1. clean m-HfO2(-111), surface Hf atom (bonded to 6 O, and to F of the adsorbate; 1.1 Å below the adsorbate-free surface's top heavy atom; one of 2 alike) beside intact adsorbed MoF6, coverage 0.76 × 10¹⁴ cm⁻²: r²SCAN on r²SCAN+rVV10 geometries (remark: at best metastable, as a reacted form is lower) ground-state QTAIM charge of Hf 2.65 e, q_Bader(Hf) with the core hole (hole charge included) 2.80 e, max–min spread in initial-state Hf 4f7/2 chemical shifts among like atoms 0.08 eV
2. TaSi2 (space group P6222), Hf on Ta's site at the stacking fault on (0001), with a shift of 1/6[2-1-10]: DFT (r2SCAN) Q_Bader(Hf), site nearest the fault plane 1.36 e, nearest-neighbor distance of Hf on the site nearest the fault plane 2.666 Å, Bader charge on Hf in the bulk-like region far from the fault 1.35 e, shortest interatomic distance to Hf at a site far from the fault 2.631 Å, relaxation volume far from the fault 4.0 Å^3
3. monoclinic HfO2(010) between Pt(111) electrodes, Hf atom (bonded to 5 O at 2.06 to 2.25 Å and 2 Pt at 2.72 to 3.27 Å; 2.5 Å into the monoclinic HfO2(010) from the electrode's outer plane) in a stack: DFT (r2SCAN) (remark: one small model of the interface) ground-state QTAIM charge of Hf 2.58 e, electron accumulation on the atom upon its core ionization, counted over bands within approx. 1 eV of the Fermi level 0.18
4. Mo (space group Im-3m), vacancy-assisted Hf migration, occupying the Mo lattice site, associated with a missing Mo atom: DFT (r2SCAN) Bader charge on Hf at the saddle point 1.20 e, transition-state hafnium magnetic moment 0.0 μ_B, transition-state relaxation volume -1.6 Å^3, d_min(Hf-Mo) at the TS 2.75 Å